{"formula": "VSnSe4", "sg": "P-3m1, trigonal", "xc": "LDA", "DOS within ~0.4 eV of EF [states/eV per atom]": 0.547, "spin polarisation near the Fermi level [%]": 53.40, "maximum site-projected spin moment [μB]": 1.126}
{"formula": "Ag2CuAl", "sg": "P4/mmm, tetragonal", "xc": "PET-OMAD-S (machine-learned potential)", "elastic stiffness constant C44 [GPa]": 57.86, "highest Γ-point phonon frequency of the simulation cell [cm-1]": 255.3, "isotropic Poisson ratio (VRH)": 0.364, "polycrystalline longitudinal sound velocity [km s⁻¹]": 4.415, "vt (polycrystal) [km s⁻¹]": 2.043, "θD from elastic constants [K]": 278.8}
{"formula": "In4AsPSb2", "sg": "Pc", "case": "2 + 2 superlattice", "xc": "SevenNet-0 (machine-learned potential)", "ΔHf [eV/atom]": -0.14}
{"formula": "CuCoNiGe2", "sg": "Pm, monoclinic", "case": "periodic 2/2 multilayer", "xc": "PBE", "remark": "doubtful: the result may have an error that comes from the set-up or the analysis", "Co–neighbour distance averaged over the 10 closest atoms [angstrom]": 2.495, "Ni–neighbour distance averaged over the 10 closest atoms [angstrom]": 2.501}
{"formula": "InBiPBr", "case": "freestanding sheet, double layer, interlayer rotation 180°, Bi at the In top site", "xc": "PBE+D3(BJ)", "lattice constant a [angstrom]": 3.997, "average nearest-neighbour interatomic distance [angstrom]": 2.837, "vertical distance between the top and bottom atoms [angstrom]": 13.07, "spacing d between monolayer centers in the bilayer [angstrom]": 7.988}
{"formula": "Mg3Sb2As2P2", "sg": "Cmm2, orthorhombic", "case": "periodic 1/1 multilayer", "xc": "r2SCAN", "ΔHf [eV/atom]": -0.18}
{"formula": "TiTaRu2", "sg": "P4/mmm, tetragonal", "xc": "MACE-MPA-0 (machine-learned potential)", "V/N [Å³ per atom]": 15.2}
{"formula": "HfMoC2", "sg": "P-3m1", "xc": "optB88-vdW", "remark": "doubtful: it includes the strain energy of another functional's geometry", "ΔHf [eV/atom]": -0.24}
{"formula": "SiTe2", "case": "freestanding sheet, bilayer, parallel stacking, Te above subsurface Te", "xc": "PBEsol", "calculated energy band gap [eV]": 0.00}
{"formula": "Cu6GaSn", "sg": "P-3m1, trigonal", "case": "periodic 2/2 multilayer", "xc": "SevenNet-0 (machine-learned potential)", "G_VRH [GPa]": 23.54, "Young's modulus (Voigt–Reuss–Hill average) [GPa]": 66.18}
{"formula": "HfZrTi2Nb2N6", "sg": "P3m1", "case": "1 + 1 superlattice", "xc": "r²SCAN+rVV10", "ΔHf [eV/atom]": -1.73}
{"formula": "Fe2CuPtNi4", "sg": "P2/m, monoclinic", "case": "periodic 2/2 multilayer", "xc": "PBE", "ρ [g/cm^3]": 10.44, "average nearest-neighbour interatomic distance [angstrom]": 2.519, "lattice constant a [angstrom]": 4.417, "lattice constant b [angstrom]": 2.602, "cell length c [angstrom]": 16.84, "angle β between the conventional lattice vectors a and c [degrees]": 95.78}